rev-vdW-DF2 predicts that the cyclo[CH₂CH₂CH₂CH₂CH₂] surface species on iridium (111) has a ΔE_ZPE,ads of -0.08 eV, a net QTAIM charge on the adsorbate of 0.07 e, a ΔΦ (after minus before adsorption) at one adsorbate per 1.03 nm² of -0.78 eV and a largest harmonic frequency of the adsorbed species of 2998 cm⁻¹. ωB97M-V//PBE0-D3(BJ) predicts that the gas-phase reaction Sn(hmds)2 + H2O → Sn(hmds)(OH) + SiMe3(NHSiMe3) (hmds: bis(trimethylsilyl)amido) (remark: not checked against measurements) has a ΔH(298 K) of reaction of -29.3 kJ/mol, a free energy change ΔG for the reaction at 298 K, 1 bar of -52 kJ/mol, a free energy change ΔG for the reaction at 500 K, 1 bar of -69 kJ/mol and a free energy change ΔG for the reaction at 700 K, 1 bar of -86 kJ/mol. ωB97M-V//ωB97X-D3(BJ) gives the gas-phase dissociative ionization e⁻ + GeH3F → GeH2F⁺ + H + 2 e⁻ (remark: not checked against measurements) a thermodynamic threshold (T = 0 K) of 11.75 eV. PBEsol + dilute-defect thermodynamics with r²SCAN vibrations gives antisite Si on the Ta sublattice (Si_Ta) in tetragonal Ta₂Si in I4/mcm, #140 (remark: not checked against measurements) a log10 c_eq (per lattice site) at 400 °C, stoichiometric composition of -17.4, a log10 c_eq (per lattice site) at 400 °C, Si-rich by 0.2 at.% of -2.7 and a log10 c_eq (per lattice site) at 400 °C, Ta-rich by 0.2 at.% of -37.2. harmonic transition-state theory on r²SCAN+rVV10//rev-vdW-DF2 predicts that the Rh(CH₃)Cl₂ + H → RhCl₂ + CH₄ reaction with all species adsorbed on Al/Rh-terminated RhAl(110) (remark: the same calculation in rev-vdW-DF2 missed its lab check on barriers) has a log₁₀(k_1/s⁻¹), forward step, per site with θ = 1 for each adsorbed reactant, T = 200 °C of 5.4, a log₁₀(k_1/s⁻¹), forward step, per site with θ = 1 for each adsorbed reactant, T = 300 °C of 6.8, a log₁₀(k_1/s⁻¹), forward step, per site with θ = 1 for each adsorbed reactant, T = 400 °C of 7.8 and a log10 of the reverse rate constant in s⁻¹ at 300 °C, per site at unit coverages of 1.8. HSE06 on r²SCAN+rVV10 geometries predicts that a substitutional Sn atom occupying the Nb site at the (112̄0) wall between 180° domains in R3c LiNbO₃ (Y-type domain wall, defect charge -1, position (0, 0, 0) referred to the paraelectric parent's rhombohedral cell, one defect per 82 Å² in the wall plane) (remark: not checked against measurements; uncorrected for its images' field, which can attract the wall) has an E_b to the domain wall (positive if attractive) of 0.144 eV and an absolute energy difference between the two domains of 0.001 eV. r²SCAN gives an O atom (bonded to 1 Ga and 2 Zn; 2.94 Å from the defect) at interstitial H (charge +1; as a hydroxyl; nearest metals Zn at 2.5 Å, In at 2.6 Å, Zn at 2.6 Å, Ga at 2.7 Å and Zn at 2.9 Å) in amorphous InGaZnO4 of low density (5.53 g/cm³) (remark: such values missed their lab check; a learned potential made the glass; the structure isn't a minimum in HSE06; includes a lasting rearrangement of the glass) a ¹⁷O quadrupolar coupling constant C_Q of 5.31 MHz and an EFG asymmetry parameter η of 0.49. r²SCAN+rVV10 predicts that the band of the torsion of CH3 bonded to C (one mode per cell) at the reacting site after the step O-H* + Si(nPr)Cl3 → O-Si(nPr)Cl2* + HCl on α-cristobalite SiO₂(101) surface with 4.9 single silanol groups per nm² (cell area 1.6 nm²) (remark: the product may have lower forms; less sure, as it couples to atoms that were held) has an assigned motion's contribution to the vibrational band of 77 %.